First-principles data

AuPd2Pt in #12, Li dopant on an Au site, 1 in 9 by r2SCAN → lattice constant a 4.822 Å, b 2.784 Å, lattice parameter c 9.355 Å, mean distance between the dopant and its 12 nearest neighbours 2.774 Å, ΔV/V (per-atom volumes) -0.906 %